1. amorphous phase of In-Ga-Zn-O with 1:2:1 cation stoichiometry, Ga atom (neighbours O at 1.83, 1.83, 1.84 and 1.86 Å; nearest metal Zn at 3.09 Å; 4.48 Å from the defect) at an O vacancy (charge +1; the missing O was bonded to 3 Ga; nearest metals Ga at 1.8 Å, Ga at 1.8 Å, Ga at 2.4 Å, Ga at 3.3 Å and Zn at 3.4 Å): HSE06 on r2SCAN geometries (remark: a learned potential made the glass; this form is never the stable one in HSE06) s-orbital spin population in the atom's PAW sphere 0.001 electrons, p spin population ρ_p inside the atom's PAW sphere 0.001 electrons, local d spin magnetization in the PAW sphere 0.001 electrons
2. tetragonal Os2Al3 [I4/mmm], off-center substitutional N at the Al site, the 4e Al site: RPBE (remark: not checked against measurements) E_f − E_f,min for N sites, Os-rich limit bounded by zero native defect formation energy 1.21 eV, E_f − E_f,min for N sites, Al-rich limit bounded by zero native defect formation energy 2.47 eV, formation energy relative to the most stable N site, at the midpoint of the chemical potential range 1.72 eV
3. reaction Co(EtCp)2(g) + AlI3(g) + 5 H2(g) → CoAl(s) + 7 C2H4(g) + 3/2 I2(g): RPBE//rev-vdW-DF2 (remark: this method missed its lab check, putting depositions too far uphill) ΔE_elec of reaction 2.09 eV, free energy change of the reaction at 200 °C, 1 bar of each gas 0.78 eV, free energy change of the reaction at 300 °C, 1 bar of each gas 0.40 eV, free energy change of the reaction at 400 °C, 1 bar of each gas 0.05 eV
4. otherwise clean Si(001)-2×1, with one P atom just under the site, reaction SiH2* → SiH* + H* (decomposition of an adsorbed fragment; the group's H moves to a surface Si atom that is two bonds from its site) bridging the two atoms of one dimer (Si and Si), 2.36 nm² cell: r2SCAN+rVV10 (remark: this method missed its lab check on barriers) activation energy E_a 0.72 eV, activation energy of the reverse reaction 0.89 eV
5. gaseous (ethyldimethylamine)trihydridoaluminium (AlH3(NEtMe2)), C atom (bonded to 3 H and C), isolated molecule: RPBE ΔSCF on r2SCAN+rVV10 geometries (remark: its lab check passed, but lacked some of these elements) C 1s binding energy (referenced to the vacuum level, calibrated to one measured line) 290.92 eV, C 1s chemical shift referenced to the carbon atom bonded to 4 H in the free CH4 molecule 0.08 eV
6. 4H-SiC [P63mc], diffusion of Si-site Sn via Si vacancies, path: the lowest for long-range travel within one plane, charge 0: DFT (r2SCAN) (remark: a rival form or path lies close; the supercell may bias an open shell's anisotropy; not checked against measurements) ∂E_m/∂ε_biax in the (001) plane, tensile strain positive -356 meV/%, (∂E_m/∂ε)_min over orientations, uniaxial stress along [100], tension positive -208 meV/%, highest change in migration barrier per unit tensile strain over all orientations, uniaxial stress along [100] -34 meV/%
7. Hf(OMe)4 adsorbed on amorphous HfO2 with 6.7 OH per nm², coverage 0.84 per nm², intact: ωB97M-V//r2SCAN+rVV10 (remark: not checked against measurements; one small patch, and a learned potential made the glass; counts from the monomer, though the vapour can be largely dimers) binding energy to the surface (negative if bound) -3.63 eV
8. initially clean AlN(10-10) with 3.2 adsorbed HCl molecules per nm², removal of one surface atom as NH3(g), 0.93 nm² cell: rev-vdW-DF2//r2SCAN+rVV10 (remark: not checked against measurements; an upper bound) ΔE_rem (minimum over sites found, any ligands supplied by the surface) 5.67 eV
9. reactant complex of the gas-phase abstraction Rh(MeCp)(chd) + H → Rh(cyclo[C(CH2)CHCHCHCH])(chd) + H2, doublet; chd: 1,3-cyclohexadiene: ωB97X-D3(BJ) entropy relative to the separated reactants at 298 K and 1 bar -89.3 J/(mol K), Rh–H distance for the extra bond between the two reactants 1.56 Å, Mayer bond order (MBO) of the additional Rh–H bond linking the reactants 0.87, Hirshfeld group charge Q of the atoms originating from the first reactant 0.10 e, summed atomic spin populations Σρ_spin of the reactant 1 fragment 0.98
10. amorphous Si3N4 (NH2: 4.3 nm⁻², NH: 4.3 nm⁻²), C atom (bonded to H and 2 C; one of 3 alike) of intact adsorbed pyridine, coverage 0.86 per nm²: PBEsol ΔSCF on r2SCAN+rVV10 geometries (remark: its lab check passed, but had no case like this; one small patch, and a learned potential made the glass; the surface is metastable, as it has a lower form; less sure, as electrons probably drifted into a level that the hole pulls down) C 1s core ionization energy (relative to the vacuum level of the surface with no adsorbate, calibrated using one experimental peak) 289.75 eV
11. methylated amorphous SiO2 (a model of SiOCH), with 2.8 Si-CH3 and 1.4 OH per nm², reaction Ru(tmm)(CO)3 → Ru(tmm)(CO)2* + CO (Ru(tmm)(CO)3 = tricarbonyl(trimethylenemethane)ruthenium) at a full inhibitor layer of methanesulfonic acid (bound by MeSO3H + OH* → CH3SO3* + H2O; 0.7 per nm²), 1.45 nm² cell: ωB97M-V//r2SCAN+rVV10 (remark: not checked against measurements; one patch of a glass that a learned potential made; the slab may have a lower form) transition-state energy relative to the separated reactants 1.05 eV, barrier height measured from the adsorbed state 1.58 eV, ΔE_TS = E_TS(with inhibitor) − E_TS(without inhibitor), best site on each surface -0.06 eV, reaction energy from the separated reactants to the adsorbed products 0.73 eV, reaction energy from the separated reactants to the separated products 0.97 eV
12. cubic Rh [Fm-3m], freestanding 0.19-nm-thick (100)-oriented thin film, 1 atomic layer, 300 K, current along [001]: DFT (r2SCAN) (remark: not checked against measurements; magnetic here, unlike the bulk, perhaps spuriously) ballistic conductance per unit width 7.23 G₀/nm, area-normalized ballistic conductance 2.95 ×10¹⁵ S/m², ballistic conductance per unit area relative to bulk 1.24, bulk-normalized conductivity (CRTA, same τ as bulk) 1.22, relative contribution of the majority spin channel to the total ballistic conductance 26 %